Computed values

Rb5H4Cl (space group I4/mmm), (0 0 1) slab, 6.2 Å film
functional: PBE
specific surface energy: 0.10 J m-2

NiCoMoSi3 (space group R3m), (11-20) slab, 3.8 Å film
functional: PBEsol
WF: 4.87 eV